Computed values

A dilute Ca solute in Zr3N in R-3c was studied in r2SCAN, where its calcium heat of solution equals 1.74 eV, its calcium solution energy E_sol at saturation equals 1.74 eV and its lattice volume change per dissolved calcium atom equals 5.1 Å³.

Within r2SCAN, an isolated Ca solute atom in AlB2-type ZrB2 is found to have a calcium heat of solution of -0.61 eV, a calcium solution energy E_sol at saturation of 0.56 eV and a lattice volume change per dissolved calcium atom of 3.5 Å³.